First-principles data

orthorhombic Ag₂Cs₂GeS₄ (Fddd) by r2SCAN+rVV10 → conduction-band effective mass along c 0.33 mₑ, electron m* (∥ b) 0.41 mₑ, electron mass parallel to the a-axis 0.42 mₑ